Q: What does r2SCAN give for MgNiRh2C (space group P4/mmm, no. 123)?
A: The magnitude of the Ni quadrupole coupling constant is 22.7 MHz, the maximum nickel nuclear quadrupole resonance (NQR) frequency is 11.3 MHz, the EFG Vzz (Rh) is -1.09 ×10²¹ V/m², the η of the EFG at Rh is 0.30 and the EFG Vzz (C) is -0.01 ×10²¹ V/m².

Task: estimate the r2SCAN+rVV10 result for C11H11Br2N2Sb (space group P2_1/m, no. 11).
Answer: magnitude of the Sb quadrupole coupling constant 907 MHz, maximum antimony nuclear quadrupole resonance (NQR) frequency 272 MHz, EFG Vzz (Br) 21.0 ×10²¹ V/m², η of the EFG at Br 0.21, magnitude of the Br quadrupole coupling constant 157 MHz and maximum bromine nuclear quadrupole resonance (NQR) frequency 79.0 MHz